Calculated properties

Q: What does PBEsol on HSE06 geometries give for interstitial Ta in monoclinic HfO2 [P21/c] (charge 0, spin 1/2, about C1 symmetry, nucleus: Hf with 7 O at 2.04 to 2.26 Å, 3.78 Å from the atom with the most spin) (remark: hardly checked against measurements for such a metal; the orbital term is left out, and may be large; the isotropic part lacks core polarization)?
A: The isotropic ¹⁷⁷Hf hyperfine coupling a is 9.51 MHz and the axial ¹⁷⁷Hf hyperfine coupling b (A∥ = a + 2b) is 0.38 MHz.